Computed values

An O atom (in C5H5MgO3; bonded to C and O; accepting an H bond from O; one of 2 alike) of the adsorbed product of the step O-Mg(C5H5)* + O3 → O-Mg(C5H5O3)* (earlier: MgCp2 binds at O-H and loses Cp as CpH) on OH-terminated α-cristobalite SiO₂(101) bearing 4.9 single Si–OH groups per square nanometer (coverage 0.61 × 10¹⁴ cm⁻²) was studied in r2SCAN ΔSCF on r2SCAN+rVV10 geometries (remark: not checked against measurements; the product may have lower forms), where its initial-state O 1s CLS vs O bonded to O in O₃(g) equals -1.45 eV. A surface O atom (bonded to 2 La, and to C of the adsorbate; 1.2 Å above the adsorbate-free surface's top heavy atom) beside reacted hexafluorobutadiene (split into 3 × F (on La) and C4F3 (on La and O)) on pristine hexagonal La₂O₃(0001) (coverage 0.83 × 10¹⁴ cm⁻²) was studied in r2SCAN ΔSCF on r2SCAN+rVV10 geometries (remark: its lab check passed, but had no case like this; the substrate's O line converged slowly; other products may be lower), where its initial-state component of the O 1s binding energy shift with respect to the substrate line equals 2.31 eV.